Computed values

We ran LDA on Sn3SiC4 (space group P-43m) and found that its static permittivity is 13.
We ran PBEsol on tetragonal ordered SrTe₀.₅Se₀.₅ (space group P4/mmm) and found that its static permittivity is 13.
When tetragonal ordered Sn₀.₂₅Ge₀.₇₅S₂ (space group I4̄2m) is calculated with PBE+D3(BJ) (remark: doubtful), the static permittivity is 10.
When tetragonal Hf₂TiZrO₈ (hafnium titanium zirconium oxide) (space group P4̄2m) is calculated with PBEsol, the static permittivity is 31.
We ran PBE on cubic Ba₂TiSnO₆ (barium titanium tin oxide) (space group Fm3̄m) and found that its static permittivity is 37.
We ran PBEsol on trigonal ZnSiN₂ (space group P3m1) (remark: doubtful) and found that its static permittivity is 11.
When monoclinic MgCdZnO₃ (magnesium cadmium zinc oxide) (space group Cm) is calculated with r2SCAN, the static permittivity is 8.
When trigonal GeSe₂ (space group P3₁21) is calculated with PBEsol (remark: doubtful), the static permittivity is 17.
We ran PBEsol on Sr2ScVO6 (space group I4/m) and found that its static permittivity is 136.
We ran r2SCAN on tetragonal Th₄O₄Se₃S (space group I4mm) and found that its static permittivity is 25.
We ran PBE on alpha-Al₂O₃ and found that its static permittivity is 11. As measured, Al2O3 (R-3c) has a static permittivity of 10 (corundum, microwave ceramic).
When trigonal SnGe₂S₃Se₃ (space group P31m) is calculated with PBE+D3(BJ) (remark: doubtful), the static permittivity is 22.